Calculated properties

* tetragonal ZrAg5 (P4/mmm, tetragonal): SCAN+rVV10 density of states N(E) averaged over approximately EF ± 0.4 eV 0.488 states/eV per atom
* rhombohedral HgIn4Sb4Se (R3m, rhombohedral): HISS calculated direct band gap 0.446 eV, hole effective mass mh* harmonically averaged over directions 0.090 m_0
* cubic diamond (C), -2.4% uniaxial deformation along [111]: HSE06+BSE index of refraction n at a wavelength of 589 nm accounting for electron-hole attraction 2.504; vs experiment: unstrained C (diamond, Fd-3m): refractive index = 2.41 (average index)
* monoclinic OsAlO4 (P2_1/c, monoclinic): HSEsol net magnetic moment μ 0.17 Bohr magnetons per atom
* monoclinic In2GaAlSbAs2P (Cm, monoclinic): vdW-DF atomic volume 29.1 A^3/atom
* tetragonal ScRuRh2B (P4/mmm, tetragonal): PBEsol bulk elastic modulus 223 GPa
* trigonal Y3SeS2 (P-3m1, trigonal): PBEsol wavenumber of the lowest-lying optical phonon at the Brillouin zone centre (negative if imaginary) 113.3 cm⁻¹, ρph(300 K) in the ab plane 27.48 μΩ-cm, ρc (phonon-limited, 300 K) 29.32 μΩ-cm, electron-phonon coupling constant λ 0.614, conduction-electron mean free path at 300 K 4.679 nm
* Sn4S6TeSe (Cm): r²SCAN+D3(BJ) atomic volume 25.3 A^3/atom
* tetragonal RhCoP (P4/nmm, tetragonal): PBEsol (remark: without LO-TO splitting) highest phonon wavenumber at q = 0 (without LO–TO splitting) 490 cm⁻¹
* monoclinic WO3 (P21/c), +3% uniaxial strain along [010], other dimensions held: HSE06 (remark: without LO-TO splitting) highest phonon wavenumber at q = 0 (without LO–TO splitting) 1091 cm⁻¹
* tetragonal SrHfPd2Al (I-4m2, tetragonal): PBEsol density of states N(E) averaged over approximately EF ± 0.2 eV 0.925 states/eV per atom, direction-averaged Drude plasma frequency 3.651 eV, in-plane Drude plasma frequency 3.932 eV, c-axis unscreened plasma energy 3.011 eV, (ρλ)_avg over directions 13.33 10⁻¹⁶ Ω m², in-plane ρ0 × λ (⊥ c) 12.08 10⁻¹⁶ Ω m²
* trigonal BeHg3Te4 (P3m1, trigonal): MGGAC calculated bandgap 0.94 eV
* tetragonal Fr2RhF5 (P4/mmm, tetragonal), (001)-plane biaxial strain: -2%: PBEsol calculated bandgap 0.00 eV
* monoclinic La2HfO5 (C2/c, monoclinic): r2SCAN atomic volume 15.2 A^3/atom
* half-Heusler ZrPtSn, ε = +3% along [001], all other strain components zero: HSE06 calculated bandgap 1.22 eV
* rutile-type ZrO2: PET-OMAD-S (machine-learned potential) second-order elastic constant C11 -3.23 GPa, second-order elastic constant C12 415.9 GPa, second-order elastic constant C13 142.5 GPa, second-order elastic constant C33 440.3 GPa, second-order elastic constant C44 87.42 GPa, highest Γ-point phonon frequency of the simulation cell 748.1 cm⁻¹
* monoclinic NaAlS2 (C2, monoclinic): rSCAN calculated direct band gap 3.901 eV
* rhombohedral LaPtNiSn (R3m, rhombohedral): PET-OMat-S (machine-learned potential) atomic volume 21.7 A^3/atom
* orthorhombic SrCu3O4 (Cmmm, orthorhombic), -0.5% uniaxial deformation along [010]: HSE06 (remark: doubtful) calculated bandgap 2.66 eV
* orthorhombic ordered Ga0.5Al0.5Te (Pnma, orthorhombic): r2SCAN lattice parameter a 6.849 angstrom, unit cell dimension b 4.226 angstrom, cell length c 16.81 angstrom, mass density 4.805 g/cm^3, average nearest-neighbor distance 2.716 angstrom
* tetragonal BaSb2O6 (P4/mmm, tetragonal), (001)-plane biaxial strain: +1%: vdW-DF-C09 density of states N(E) averaged over approximately EF ± 0.2 eV 0.333 states/eV per atom, ΔE vs. the undeformed cell 2.407 meV atom⁻¹, average in-plane stress (tensile positive) 2.460 GPa
* trigonal Al2Tl2SSe3 (P3m1, trigonal): WC atomic volume 22.4 A^3/atom
* monoclinic ordered InSe0.25S0.75 (Cm, monoclinic), (100)-plane biaxial strain: -0.5%: LDA atomic volume 25.9 A^3/atom
* orthorhombic CaLaIn4 (Imm2, orthorhombic): HISS atomic volume 27.8 A^3/atom